Computed values

r2SCAN+rVV10 predicts that ZnAlPSe [Pmn21] has a magnetization M of 0.00 Bohr magnetons per atom. r2SCAN+rVV10 gives RaSr3Ti4O12 [Im-3m] a magnetization M of 0.00 Bohr magnetons per atom. r2SCAN+U predicts that Zn7Ni8FeO16 [R-3m] has a magnetization M of 0.00 Bohr magnetons per atom. r2SCANh gives Bi16Mg7InO48 [Fmmm] a magnetization M of 0.00 Bohr magnetons per atom. r2SCAN+rVV10 gives CaAg2Te2 [P-3m1] a magnetization M of 0.00 Bohr magnetons per atom. r²SCAN predicts that Ba24Pt3Ti20SiO72 [P3m1] has a magnetization M of 0.00 Bohr magnetons per atom. r2SCAN+rVV10 gives Cu3SiSe4 [I-42m] a magnetization M of 0.00 Bohr magnetons per atom. r2SCANh gives Cu16Al15AsSe16S16 [C2] a magnetization M of 0.00 Bohr magnetons per atom.